{"formula": "InGaSb2", "sg": "P3m1", "case": "at 1.5 GPa", "xc": "PBE", "remark": "without LO-TO splitting", "top optical phonon [cm-1]": 222}
{"formula": "Au3 Cu1 Sn4", "sg": "P-3m1", "xc": "PBEsol", "lowest optical phonon at the zone centre (negative if imaginary) [cm⁻¹]": 47.14}